We ran rev-vdW-DF2 on the reaction HfCp(NH)Cl* → Hf(HCl)CpN* on Hf/N-terminated HfN(100) (remark: this method missed its lab check; probably too high; no saddle, and the path may rise further; a reactant or product has no intact minimum) and found that its energy of the proposed path's top above the adsorbed reactant is 3.66 eV.